Relaxed structures from a DFT study of these cases:
- interstitial C in V2N (P-31m)
- a neutral N vacancy in V2N (P-31m); the lowest of the inequivalent N sites
- C trapped at a vacancy of N in V2N (P-31m); the lowest of the inequivalent N sites
- a neutral V vacancy in V2N (P-31m)
- C trapped at a vacancy of V in V2N (P-31m); C next to 6 V, host N displaced off the lattice sites
- C migration by the interstitial mechanism in V2N (P-31m); on the way C takes a site of N and pushes that atom out

They can include metastable forms, forms that only their symmetry keeps from distorting, and reference structures, such as a clean host or a free molecule. Many lattices were held, and may come from another functional. Learned potentials proposed many of the starting structures, and made any amorphous part.

A supercell (1 C, 36 N and 72 V atoms), relaxed in r2SCAN:
109
Lattice="-4.8884 8.4669 4.5249 4.8884 8.4669 -4.5249 -9.7768 0 -4.5249" pbc="T T T"
V -3.213 8.46 -7.958
V -5.716 7.042 -7.939
V -5.692 9.855 -7.866
N -4.891 5.647 -6.787
N -7.335 7.054 -6.778
V -4.103 9.827 -5.713
V -6.548 11.34 -5.712
V -6.515 5.658 -5.633
V -4.058 7.03 -5.633
V -6.566 8.459 -5.617
V -1.634 8.458 -5.641
C -4.888 11.289 -4.67
N -9.772 0.005 -4.521
N -7.338 4.236 -4.521
N -2.457 4.24 -4.525
N -4.894 8.457 -4.527
N 0 8.461 -4.523
N -7.339 12.71 -4.526
N -9.777 2.822 -4.386
V -5.699 1.423 -3.409
V -3.277 2.809 -3.415
V -5.684 4.23 -3.413
V -0.796 4.253 -3.446
V -8.164 5.687 -3.431
V -3.269 5.664 -3.416
V 1.626 5.668 -3.416
V -5.716 7.036 -3.419
V -0.823 7.036 -3.409
V -10.603 7.054 -3.407
V -8.131 8.478 -3.42
V -3.232 8.47 -3.422
V 1.637 8.459 -3.407
V -10.604 9.894 -3.41
V -5.671 9.896 -3.393
V -0.832 9.887 -3.419
V -8.156 11.265 -3.42
V -3.288 11.309 -3.393
V 1.601 11.254 -3.431
V -10.568 12.7 -3.418
V -5.704 12.663 -3.392
V -0.793 12.698 -3.416
V -8.156 14.132 -3.416
V -3.275 14.132 -3.422
V -5.702 15.502 -3.421
V -8.132 2.844 -3.342
V -10.618 4.235 -3.342
N -7.315 1.403 -2.261
N -2.442 1.421 -2.261
N -4.886 2.821 -2.253
N -4.89 5.642 -2.262
N 0.007 5.637 -2.261
N -9.778 5.663 -2.26
N -12.222 7.058 -2.254
N -7.332 7.057 -2.269
N -2.445 7.054 -2.262
N -7.326 9.877 -2.264
N -2.447 9.884 -2.264
N 2.428 9.868 -2.26
N -9.778 11.29 -2.263
N -0.001 11.289 -2.268
N -4.893 14.107 -2.264
N -7.331 15.522 -2.269
N -4.888 11.289 -2.143
V -8.903 4.234 -1.188
V -4.053 1.425 -1.1
V -6.487 2.784 -1.091
V -1.592 2.823 -1.129
V -4.085 4.229 -1.109
V 0.798 4.201 -1.129
V -11.389 5.689 -1.092
V -6.503 5.672 -1.106
V -1.613 5.663 -1.101
V -4.059 7.034 -1.106
V 0.815 7.031 -1.1
V -8.952 7.056 -1.117
V -11.428 8.478 -1.101
V -6.539 8.461 -1.109
V -1.648 8.467 -1.115
V -8.952 9.893 -1.116
V -4.048 9.885 -1.082
V 0.809 9.886 -1.117
V -11.398 11.265 -1.099
V -6.525 11.263 -1.082
V -1.614 11.274 -1.111
V -8.988 12.698 -1.107
V -4.092 12.719 -1.083
V 0.782 12.7 -1.104
V -6.513 14.132 -1.11
V -1.619 14.135 -1.108
V -4.065 15.506 -1.113
N -7.321 4.234 -0.002
N -2.443 4.227 0.003
N -9.772 8.47 0.001
N -4.888 8.452 0
N -0.006 8.469 0.001
N -2.432 12.708 0
V -3.266 5.663 1.11
V -5.715 7.037 1.11
V -8.126 8.47 1.114
V -3.238 8.458 1.111
V -5.729 9.883 1.08
V -3.252 11.264 1.08
N -4.889 11.289 2.144
N -4.885 5.645 2.263
N -7.332 7.057 2.263
N -2.454 9.876 2.264
V -4.065 7.049 3.415
V -6.543 8.473 3.426
V -4.093 9.909 3.396

A supercell (1 C, 36 N and 72 V atoms), relaxed in r2SCAN:
109
Lattice="-4.8884 8.4669 4.5249 4.8884 8.4669 -4.5249 -9.7768 0 -4.5249" pbc="T T T"
V -3.212 8.457 -7.962
V -5.716 7.028 -7.941
V -5.674 9.845 -7.901
V -4.088 9.848 -5.732
V -6.535 11.317 -5.734
V -6.5 5.671 -5.633
V -4.054 7.037 -5.641
V -6.558 8.468 -5.638
V -1.638 8.458 -5.646
N -4.888 11.289 -4.705
N -7.315 4.243 -4.525
N -2.445 4.23 -4.504
N -4.891 8.467 -4.545
N -0.007 8.463 -4.525
N -7.33 12.703 -4.545
V -5.704 1.409 -3.415
V -3.278 2.786 -3.413
V -8.134 2.863 -3.375
V -10.633 4.224 -3.375
V -5.671 4.235 -3.416
V -8.162 5.689 -3.437
V -3.264 5.669 -3.409
V 1.609 5.681 -3.414
V -10.588 7.057 -3.413
V -5.713 7.054 -3.421
V -0.826 7.052 -3.403
V -8.12 8.486 -3.416
V -3.234 8.472 -3.435
V 1.628 8.469 -3.414
V -10.587 9.89 -3.403
V -5.691 9.907 -3.434
V -0.842 9.892 -3.415
V -8.153 11.267 -3.434
V -3.289 11.285 -3.435
V 1.6 11.255 -3.436
V -10.565 12.694 -3.412
V -5.683 12.676 -3.434
V -0.809 12.691 -3.421
V -8.142 14.12 -3.419
V -3.275 14.13 -3.437
V -5.7 15.491 -3.416
V -0.846 4.235 -3.317
N -7.322 1.401 -2.279
N -4.887 2.822 -2.263
N -9.774 5.658 -2.279
N -4.888 5.655 -2.263
N -7.326 7.068 -2.269
N -2.449 7.068 -2.256
N 2.445 7.056 -2.263
N -7.311 9.89 -2.262
N -2.464 9.89 -2.263
N 2.432 9.874 -2.279
N -9.763 11.289 -2.257
N -4.887 11.289 -2.263
N -0.012 11.289 -2.269
N -9.767 14.106 -2.263
N -4.887 14.088 -2.263
N -0.008 14.106 -2.263
N -7.324 15.512 -2.269
N -2.451 15.512 -2.257
N -2.453 1.401 -2.247
N -0.002 5.658 -2.246
N -12.207 9.874 -2.246
V -1.642 2.864 -1.151
V -8.929 4.234 -1.21
V -4.072 1.409 -1.111
V -6.497 2.785 -1.113
V -4.104 4.235 -1.11
V 0.857 4.225 -1.15
V -11.384 5.681 -1.111
V -6.511 5.669 -1.116
V -1.614 5.689 -1.089
V -8.949 7.052 -1.122
V -4.062 7.054 -1.104
V 0.813 7.057 -1.111
V -11.404 8.469 -1.111
V -6.541 8.472 -1.09
V -1.655 8.486 -1.109
V -8.933 9.892 -1.11
V -4.084 9.907 -1.091
V 0.812 9.89 -1.123
V -11.375 11.255 -1.089
V -6.486 11.286 -1.09
V -1.622 11.267 -1.091
V -8.967 12.691 -1.105
V -4.092 12.676 -1.091
V 0.79 12.693 -1.114
V -6.5 14.13 -1.089
V -1.634 14.12 -1.107
V -4.075 15.491 -1.109
C 0.001 2.822 0
N -7.331 4.23 -0.022
N -2.46 4.243 0
N -9.768 8.463 -0.001
N -4.884 8.467 0.02
N 0.001 8.477 0
N -2.445 12.703 0.02
N 0.001 16.914 0
N -4.887 11.289 0.179
V -3.275 5.672 1.107
V -5.721 7.037 1.116
V -8.137 8.458 1.12
V -3.217 8.468 1.114
V -5.687 9.848 1.207
V -3.239 11.317 1.209
N -2.443 7.055 2.263
V -4.059 7.027 3.416
V -6.562 8.457 3.436
V -4.102 9.846 3.376

A supercell (1 C, 36 N and 72 V atoms), relaxed in r2SCAN:
109
Lattice="-4.8884 8.4669 4.5249 4.8884 8.4669 -4.5249 -9.7768 0 -4.5249" pbc="T T T"
V -3.236 8.445 -7.961
V -5.77 9.886 -8.01
V -5.713 7.033 -7.947
N -4.878 5.65 -6.787
N -7.328 7.059 -6.782
V -4.076 9.907 -5.693
V -6.492 11.275 -5.693
V -6.499 5.669 -5.635
V -4.061 7.05 -5.634
V -6.542 8.472 -5.632
V -1.645 8.464 -5.639
N -7.321 4.242 -4.54
N -2.454 4.241 -4.506
N -9.774 8.47 -4.524
N -4.89 8.482 -4.525
N -0.004 8.467 -4.524
N -4.889 11.288 -4.525
N -7.319 12.693 -4.525
N -2.458 12.69 -4.525
V -8.122 2.761 -3.483
V -10.552 4.288 -3.484
V -5.697 1.42 -3.409
V -3.273 2.803 -3.404
V -5.68 4.236 -3.419
V -0.8 4.237 -3.405
V -8.141 5.676 -3.435
V -3.276 5.668 -3.41
V 1.62 5.667 -3.406
V -0.828 7.041 -3.419
V -10.603 7.058 -3.408
V -5.716 7.051 -3.416
V -8.121 8.474 -3.416
V -3.234 8.473 -3.42
V 1.635 8.456 -3.409
V -10.597 9.897 -3.42
V -5.681 9.9 -3.354
V -0.834 9.897 -3.415
V -8.153 11.264 -3.419
V -3.29 11.297 -3.353
V 1.599 11.278 -3.436
V -10.562 12.703 -3.412
V -5.696 12.668 -3.354
V -0.807 12.691 -3.415
V -8.145 14.123 -3.415
V -3.279 14.128 -3.42
V -5.711 15.495 -3.417
C -9.778 2.822 -2.441
N -7.326 1.398 -2.279
N -2.449 1.407 -2.262
N -4.894 2.823 -2.257
N 0.001 2.822 -2.261
N 0.001 5.65 -2.261
N -9.77 5.657 -2.279
N -4.9 5.651 -2.261
N -12.22 7.05 -2.258
N -7.332 7.06 -2.262
N -2.451 7.063 -2.264
N -12.215 9.876 -2.262
N 2.43 9.877 -2.279
N -9.767 11.292 -2.265
N -0.004 11.287 -2.262
N 0 14.098 -2.262
N -7.328 15.521 -2.262
N -2.448 15.513 -2.266
N -7.329 9.873 -2.247
N -2.441 9.883 -2.247
N -4.896 14.111 -2.247
N -4.888 11.288 -2.092
V -8.988 4.218 -1.167
V -4.062 1.429 -1.099
V -6.511 2.797 -1.105
V -1.624 2.809 -1.118
V -4.104 4.236 -1.112
V 0.8 4.236 -1.116
V -11.389 5.664 -1.104
V -6.521 5.657 -1.108
V -1.623 5.668 -1.121
V -8.953 7.043 -1.115
V -4.066 7.035 -1.101
V 0.826 7.037 -1.099
V -11.426 8.467 -1.102
V -6.544 8.452 -1.088
V -1.646 8.464 -1.11
V -8.955 9.895 -1.11
V 0.821 9.892 -1.115
V -11.388 11.272 -1.12
V -1.604 11.274 -1.089
V -8.982 12.704 -1.102
V 0.803 12.691 -1.108
V -6.518 14.141 -1.086
V -1.617 14.126 -1.104
V -4.062 15.507 -1.109
V -4.037 9.883 -1.049
V -6.531 11.255 -1.049
V -4.096 12.729 -1.05
N -2.458 4.239 -0.017
N -9.775 8.463 0
N -4.89 8.453 0.018
N -2.432 12.705 0.017
V -3.274 5.665 1.102
V -5.715 7.029 1.115
V -8.127 8.463 1.104
V -3.235 8.464 1.121
V -5.714 9.89 1.119
V -3.264 11.273 1.118
V -4.061 7.027 3.412
V -6.54 8.459 3.402
V -4.064 9.888 3.407
N -4.887 8.452 4.507

A supercell (1 C, 36 N and 72 V atoms), relaxed in r2SCAN:
109
Lattice="-4.8884 8.4669 4.5249 4.8884 8.4669 -4.5249 -9.7768 0 -4.5249" pbc="T T T"
V -3.232 8.453 -7.961
V -5.742 9.889 -8
V -5.713 7.034 -7.948
N -7.331 7.057 -6.786
N -2.437 7.06 -6.787
V -4.1 9.915 -5.689
V -6.492 11.304 -5.696
V -6.502 5.667 -5.635
V -4.053 7.034 -5.638
V -6.561 8.475 -5.64
V -1.653 8.473 -5.631
N -7.324 4.239 -4.54
N -2.455 4.239 -4.507
C -4.889 8.477 -4.525
N -0.002 8.471 -4.522
N -4.89 11.305 -4.524
N -7.319 12.697 -4.522
N -2.461 12.696 -4.526
V -8.136 2.789 -3.469
V -10.571 4.268 -3.476
V -5.71 1.427 -3.412
V -3.275 2.805 -3.402
V -5.682 4.231 -3.421
V -0.799 4.235 -3.405
V -8.151 5.676 -3.439
V -3.276 5.666 -3.412
V 1.621 5.667 -3.404
V -10.605 7.05 -3.412
V -5.726 7.033 -3.414
V -0.823 7.04 -3.421
V -8.126 8.474 -3.417
V -3.218 8.474 -3.412
V 1.643 8.466 -3.409
V -10.601 9.896 -3.422
V -5.681 9.916 -3.359
V -0.828 9.902 -3.414
V -8.156 11.265 -3.418
V -3.288 11.303 -3.352
V 1.6 11.278 -3.436
V -10.562 12.703 -3.414
V -0.807 12.697 -3.416
V -8.146 14.126 -3.412
V -3.28 14.136 -3.42
V -5.713 15.502 -3.415
V -5.694 12.68 -3.349
N -9.784 2.831 -2.434
N -7.335 1.405 -2.274
N -2.45 1.408 -2.262
N -4.897 2.821 -2.256
N 0 2.821 -2.262
N -4.897 5.647 -2.26
N 0 5.649 -2.261
N -9.774 5.652 -2.279
N -12.22 7.051 -2.258
N -7.341 7.06 -2.262
N -2.447 7.058 -2.264
N -12.217 9.876 -2.263
N 2.437 9.892 -2.279
N -9.771 11.289 -2.266
N -0.001 11.292 -2.262
N -9.771 14.113 -2.264
N -0.001 14.103 -2.262
N -7.332 9.873 -2.249
N -2.438 9.89 -2.245
N -4.894 14.119 -2.245
N -4.884 11.297 -2.089
V -8.975 4.214 -1.174
V -4.065 1.429 -1.101
V -6.512 2.797 -1.103
V -1.625 2.807 -1.117
V -4.105 4.236 -1.112
V 0.797 4.234 -1.116
V -11.388 5.67 -1.103
V -6.523 5.658 -1.111
V -1.623 5.667 -1.121
V -8.955 7.036 -1.111
V -4.065 7.034 -1.101
V 0.823 7.04 -1.101
V -11.426 8.467 -1.103
V -6.547 8.453 -1.089
V -1.644 8.466 -1.114
V -8.957 9.894 -1.113
V 0.827 9.902 -1.108
V -11.392 11.271 -1.119
V -6.531 11.256 -1.053
V -1.602 11.278 -1.088
V -8.985 12.698 -1.1
V 0.803 12.697 -1.106
V -6.516 14.143 -1.083
V -1.617 14.132 -1.103
V -4.061 15.515 -1.11
V -4.035 9.888 -1.049
V -4.096 12.734 -1.049
N -2.459 4.241 -0.017
N -9.778 8.467 0
N -4.89 8.454 0.014
N 0.001 8.471 -0.001
N -2.431 12.708 0.017
V -3.274 5.666 1.102
V -5.717 7.03 1.112
V -8.128 8.467 1.101
V -3.238 8.463 1.121
V -5.714 9.891 1.118
V -3.265 11.273 1.116
N -7.336 7.051 2.258
V -4.062 7.031 3.413
V -6.539 8.463 3.403
V -4.064 9.89 3.407
N -4.888 8.455 4.511

A supercell (1 C, 36 N and 72 V atoms), relaxed in r2SCAN:
109
Lattice="-4.8884 8.4669 4.5249 4.8884 8.4669 -4.5249 -9.7768 0 -4.5249" pbc="T T T"
V -3.232 8.453 -7.962
V -5.739 9.884 -7.996
V -5.713 7.036 -7.948
N -4.88 5.649 -6.787
N -7.328 7.061 -6.782
N -2.442 7.057 -6.787
V -4.111 9.881 -5.703
V -6.496 11.32 -5.701
V -6.5 5.668 -5.635
V -4.059 7.042 -5.632
V -6.548 8.474 -5.63
V -1.65 8.47 -5.635
N -7.321 4.24 -4.54
N -2.455 4.24 -4.508
N -9.775 8.468 -4.525
N -4.888 8.47 -4.525
N -0.001 8.468 -4.524
C -4.888 11.289 -4.525
N -7.331 12.699 -4.523
N -2.448 12.698 -4.524
V -8.134 2.787 -3.471
V -10.568 4.263 -3.471
V -5.707 1.426 -3.413
V -3.274 2.806 -3.401
V -5.681 4.234 -3.42
V -0.799 4.236 -3.406
V -8.148 5.673 -3.435
V -3.276 5.666 -3.411
V 1.623 5.667 -3.404
V -10.601 7.046 -3.411
V -5.718 7.04 -3.421
V -0.825 7.039 -3.421
V -8.126 8.469 -3.414
V -3.228 8.474 -3.421
V 1.644 8.463 -3.41
V -10.6 9.896 -3.423
V -0.827 9.895 -3.412
V -8.156 11.259 -3.419
V 1.605 11.274 -3.434
V -10.563 12.704 -3.414
V -0.796 12.694 -3.419
V -8.151 14.131 -3.417
V -3.281 14.133 -3.42
V -5.711 15.502 -3.415
V -5.665 9.882 -3.348
V -3.282 11.32 -3.347
V -5.719 12.665 -3.347
N -9.777 2.823 -2.435
N -7.333 1.405 -2.276
N -2.449 1.408 -2.262
N -4.896 2.822 -2.256
N 0.001 2.822 -2.262
N -9.772 5.647 -2.275
N -4.897 5.65 -2.261
N 0.001 5.65 -2.262
N -12.218 7.048 -2.257
N -7.333 7.056 -2.263
N -2.449 7.062 -2.267
N -12.215 9.876 -2.263
N 2.44 9.881 -2.275
N -9.77 11.29 -2.267
N 0 11.288 -2.262
N 0 14.101 -2.263
N -2.448 15.516 -2.268
N -7.331 9.872 -2.249
N -2.439 9.881 -2.249
N -4.894 14.114 -2.248
N -4.888 11.289 -2.089
V -8.947 4.198 -1.178
V -4.064 1.429 -1.101
V -6.51 2.792 -1.104
V -1.624 2.807 -1.118
V -4.102 4.236 -1.112
V 0.799 4.236 -1.117
V -11.385 5.667 -1.103
V -6.514 5.664 -1.105
V -1.622 5.666 -1.122
V -8.953 7.037 -1.113
V -4.063 7.035 -1.102
V 0.826 7.039 -1.101
V -11.426 8.466 -1.102
V -6.543 8.454 -1.09
V -1.643 8.463 -1.113
V -8.958 9.892 -1.115
V -4.036 9.883 -1.053
V 0.828 9.894 -1.111
V -11.39 11.272 -1.12
V -6.531 11.254 -1.053
V -1.605 11.274 -1.089
V -8.984 12.701 -1.102
V -4.098 12.729 -1.053
V 0.794 12.694 -1.104
V -6.517 14.141 -1.087
V -1.618 14.13 -1.104
V -4.063 15.512 -1.111
N -2.455 4.239 -0.016
N -9.776 8.465 -0.001
N -4.889 8.454 0.017
N -2.433 12.707 0.016
V -3.271 5.663 1.103
V -5.714 7.03 1.113
V -8.127 8.466 1.101
V -3.236 8.462 1.122
V -5.713 9.89 1.118
V -3.264 11.274 1.117
V -4.063 7.03 3.412
V -6.54 8.462 3.402
V -4.063 9.889 3.406
N -4.888 8.454 4.509

A supercell (1 C, 36 N and 72 V atoms), relaxed in r2SCAN:
109
Lattice="-4.8884 8.4669 4.5249 4.8884 8.4669 -4.5249 -9.7768 0 -4.5249" pbc="T T T"
V -5.715 7.039 -7.934
V -3.239 8.454 -7.947
V -5.74 9.886 -7.942
N -4.888 5.644 -6.788
C -4.888 11.277 -6.788
V -6.509 5.669 -5.625
V -4.061 7.039 -5.641
V -6.537 8.455 -5.628
V -1.642 8.469 -5.637
V -4.038 9.887 -5.633
V -6.512 11.23 -5.615
N -7.337 4.231 -4.521
N -9.773 8.462 -4.521
N -4.885 8.464 -4.527
N 0 8.481 -4.524
N 4.885 8.464 -4.523
N -7.327 12.698 -4.527
N -9.771 5.649 -4.388
V -5.703 1.417 -3.412
V -8.152 2.762 -3.435
V -3.268 2.799 -3.417
V -5.681 4.236 -3.415
V -0.796 4.212 -3.446
V -10.634 4.252 -3.351
V -3.276 5.656 -3.417
V 1.637 5.667 -3.444
V -5.7 7.044 -3.411
V -0.842 7.048 -3.445
V -8.101 8.476 -3.435
V -3.24 8.464 -3.412
V 1.641 8.469 -3.411
V -10.604 9.893 -3.413
V -5.702 9.899 -3.424
V -0.832 9.899 -3.417
V -8.15 11.275 -3.415
V -3.275 11.272 -3.425
V 1.614 11.27 -3.418
V -10.565 12.701 -3.418
V -5.685 12.731 -3.396
V -0.8 12.706 -3.411
V -8.155 14.135 -3.422
V -3.295 14.114 -3.396
V -5.682 15.491 -3.396
V -8.129 5.619 -3.34
V -10.578 7.082 -3.341
N -0.001 5.643 -2.381
N -7.322 1.405 -2.268
N -2.443 1.411 -2.262
N -4.887 2.824 -2.263
N 0.007 2.829 -2.26
N -4.886 5.647 -2.257
N -2.442 7.046 -2.263
N -7.315 7.067 -2.263
N 2.435 7.055 -2.26
N -12.223 9.879 -2.254
N -7.33 9.878 -2.271
N -2.446 9.877 -2.262
N 2.434 9.872 -2.256
N -9.777 11.285 -2.263
N -4.895 11.296 -2.265
N 0 11.291 -2.261
N -7.322 15.523 -2.264
N -2.446 15.514 -2.262
N -4.887 14.11 -2.143
V -8.918 4.253 -1.176
V -11.424 5.619 -1.183
V -8.975 7.083 -1.183
V -4.055 1.433 -1.105
V -6.503 2.804 -1.108
V -1.613 2.805 -1.102
V -4.088 4.239 -1.113
V 0.799 4.264 -1.129
V -1.592 5.647 -1.129
V -6.483 5.684 -1.091
V -4.055 7.046 -1.103
V 0.795 7.024 -1.128
V -11.452 8.477 -1.091
V -6.526 8.476 -1.115
V -1.656 8.461 -1.1
V -8.949 9.894 -1.112
V -4.066 9.896 -1.114
V 0.815 9.883 -1.113
V -11.402 11.275 -1.108
V -6.515 11.267 -1.112
V -1.62 11.265 -1.109
V -8.987 12.701 -1.109
V -4.091 12.679 -1.079
V 0.792 12.702 -1.107
V -6.525 14.135 -1.08
V -1.612 14.124 -1.108
V -4.046 15.514 -1.08
N -9.781 5.649 -0.136
N -7.324 4.241 0.002
N -2.453 4.24 -0.002
N -9.78 8.463 -0.004
N -4.888 8.473 0.001
N -7.345 12.691 -0.001
N -2.431 12.691 0.001
V -3.292 5.683 1.093
V -5.721 7.046 1.105
V -8.12 8.461 1.101
V -3.25 8.475 1.116
V -5.71 9.896 1.117
V -3.261 11.265 1.11
N -4.89 5.646 2.258
N -2.461 7.066 2.264
V -4.077 7.045 3.41
V -6.535 8.465 3.411
V -4.074 9.898 3.423

A supercell (1 C, 36 N and 72 V atoms), relaxed in r2SCAN:
109
Lattice="-4.8884 8.4669 4.5249 4.8884 8.4669 -4.5249 -9.7768 0 -4.5249" pbc="T T T"
V -5.712 7.037 -7.946
V -3.236 8.46 -7.938
V -5.74 9.892 -7.946
N -7.328 7.056 -6.786
N -2.441 7.06 -6.771
V -6.501 5.663 -5.644
V -4.067 7.039 -5.635
V -6.536 8.467 -5.628
V -1.646 8.478 -5.617
V -4.041 9.899 -5.631
V -6.508 11.249 -5.62
N -7.32 4.227 -4.542
N -2.455 4.225 -4.506
N -4.89 8.469 -4.525
N -0.002 8.479 -4.505
N -7.319 12.713 -4.525
V -10.553 4.226 -3.482
V -8.13 5.682 -3.477
V -10.631 7.061 -3.473
V -5.706 1.411 -3.412
V -8.135 2.771 -3.442
V -3.275 2.797 -3.41
V -5.68 4.23 -3.42
V -0.8 4.229 -3.404
V -3.276 5.661 -3.403
V 1.622 5.659 -3.406
V -5.709 7.041 -3.414
V -0.828 7.043 -3.404
V -8.12 8.489 -3.44
V -3.242 8.47 -3.42
V 1.643 8.466 -3.399
V -10.601 9.901 -3.423
V -5.712 9.903 -3.418
V -0.832 9.906 -3.412
V -8.146 11.281 -3.415
V -3.28 11.273 -3.421
V 1.613 11.275 -3.422
V -10.563 12.699 -3.412
V -5.697 12.732 -3.353
V -0.807 12.71 -3.416
V -8.155 14.139 -3.417
V -3.292 14.107 -3.354
V -5.682 15.5 -3.353
N -9.774 5.658 -2.434
N -7.325 1.404 -2.263
C -9.774 2.82 -2.28
N -4.896 2.816 -2.261
N -4.898 5.645 -2.259
N -0.001 5.643 -2.261
N -7.335 7.067 -2.279
N -2.452 7.059 -2.262
N -12.217 9.873 -2.259
N -7.33 9.879 -2.264
N -2.452 9.887 -2.266
N 2.438 9.882 -2.258
N -9.767 11.285 -2.262
N -0.004 11.304 -2.263
N -9.769 14.111 -2.265
N -4.897 11.29 -2.248
N -2.441 15.516 -2.246
N -4.888 14.112 -2.092
V -8.968 4.282 -1.177
V -11.38 5.639 -1.174
V -8.984 7.04 -1.172
V -4.061 1.432 -1.098
V -6.517 2.81 -1.107
V -1.622 2.801 -1.119
V -4.104 4.232 -1.113
V 0.799 4.229 -1.115
V -6.511 5.675 -1.106
V -1.626 5.66 -1.118
V -4.068 7.039 -1.102
V 0.823 7.042 -1.117
V -11.436 8.463 -1.104
V -6.545 8.465 -1.109
V -1.656 8.473 -1.121
V -8.951 9.884 -1.11
V -4.066 9.892 -1.109
V 0.815 9.902 -1.119
V -11.388 11.265 -1.112
V -6.521 11.258 -1.088
V -1.62 11.272 -1.104
V -8.983 12.698 -1.101
V 0.802 12.709 -1.108
V -1.602 14.124 -1.088
V -4.098 12.671 -1.049
V -6.53 14.145 -1.048
V -4.035 15.517 -1.048
N -7.346 4.244 0
N -2.459 4.228 -0.016
N -9.783 5.649 0
N -14.661 8.463 0
N -9.776 8.451 0
N -4.894 8.466 0.001
N -0.001 8.482 -0.018
N -2.433 12.695 0.017
V -3.289 5.661 1.089
V -5.72 7.038 1.112
V -8.12 8.46 1.106
V -3.244 8.472 1.111
V -5.714 9.893 1.106
V -3.268 11.266 1.119
N -2.451 7.053 2.247
N -4.889 5.648 2.263
N -7.336 9.871 2.261
N -4.888 11.283 2.264
V -4.059 7.036 3.415
V -6.532 8.468 3.413
V -4.064 9.893 3.424

A supercell (1 C, 35 N and 72 V atoms), relaxed in r2SCAN:
108
Lattice="-4.8884 8.4669 4.5249 4.8884 8.4669 -4.5249 -9.7768 0 -4.5249" pbc="T T T"
V -5.716 7.038 -7.942
V -3.238 8.465 -7.946
V -5.715 9.896 -7.943
N -4.889 5.645 -6.788
N -4.887 11.285 -6.788
V -6.506 5.666 -5.63
V -4.062 7.037 -5.633
V -6.538 8.467 -5.632
V -1.652 8.465 -5.631
V -4.061 9.894 -5.633
V -6.505 11.267 -5.63
N -7.331 4.234 -4.524
N -2.445 4.234 -4.525
N -9.776 8.468 -4.524
N -4.887 8.465 -4.525
N -0.002 8.465 -4.524
N -7.334 12.697 -4.524
N -2.445 12.697 -4.525
V -5.712 1.429 -3.418
V -8.156 2.799 -3.419
V -3.269 2.803 -3.418
V -10.57 4.229 -3.419
V -5.679 4.232 -3.417
V -0.793 4.236 -3.418
V -8.147 5.657 -3.412
V -3.269 5.663 -3.417
V 1.618 5.665 -3.419
V -10.59 7.013 -3.426
V -5.712 7.034 -3.419
V -0.826 7.036 -3.416
V -8.123 8.465 -3.418
V -3.236 8.465 -3.418
V 1.65 8.466 -3.417
V -10.599 9.897 -3.418
V -5.714 9.895 -3.419
V -0.828 9.894 -3.417
V -8.158 11.269 -3.416
V -3.272 11.268 -3.418
V 1.616 11.266 -3.419
V -10.567 12.703 -3.422
V -5.683 12.697 -3.416
V -0.803 12.692 -3.413
V -8.158 14.129 -3.419
V -3.274 14.13 -3.421
V -5.715 15.503 -3.422
N -7.331 1.408 -2.263
N -2.445 1.41 -2.262
N -4.888 2.82 -2.262
N -0.002 2.825 -2.261
N -9.767 5.638 -2.262
N -4.887 5.644 -2.261
N 0 5.645 -2.261
N -7.328 7.055 -2.261
N -2.445 7.055 -2.26
N 2.444 7.055 -2.262
N -7.332 9.877 -2.262
N -2.446 9.875 -2.261
N 2.444 9.878 -2.262
N -9.775 11.292 -2.263
N -4.89 11.287 -2.262
N -0.001 11.285 -2.261
N -4.891 14.111 -2.264
N -0.011 14.104 -2.262
N -7.332 15.522 -2.264
N -2.449 15.522 -2.264
V -4.063 1.429 -1.104
V -6.505 2.801 -1.106
V -1.619 2.803 -1.108
V -8.974 4.225 -1.112
V -4.095 4.231 -1.108
V 0.79 4.236 -1.103
V -11.37 5.664 -1.099
V -6.503 5.663 -1.103
V -1.62 5.662 -1.105
V -8.949 7.039 -1.108
V -4.062 7.037 -1.103
V 0.827 7.038 -1.107
V -11.442 8.487 -1.1
V -6.541 8.467 -1.105
V -1.651 8.465 -1.104
V -8.951 9.899 -1.108
V -4.065 9.897 -1.106
V 0.826 9.896 -1.106
V -11.394 11.281 -1.11
V -6.509 11.271 -1.106
V -1.621 11.266 -1.105
V -8.984 12.703 -1.106
V -4.098 12.699 -1.108
V 0.793 12.696 -1.105
V -6.508 14.13 -1.107
V -1.63 14.125 -1.112
V -4.065 15.502 -1.106
N -0.002 0.001 0
N -2.443 4.231 0
N -9.775 8.466 -0.001
N -4.891 8.466 0.002
N -2.446 12.701 -0.001
V -3.296 5.663 1.099
V -5.716 7.038 1.108
V -8.125 8.467 1.106
V -3.224 8.488 1.1
V -5.715 9.899 1.109
V -3.272 11.281 1.111
C -2.445 7.054 2.263
N -2.444 9.889 2.263
V -4.076 7.013 3.427
V -6.543 8.465 3.418
V -4.067 9.897 3.419
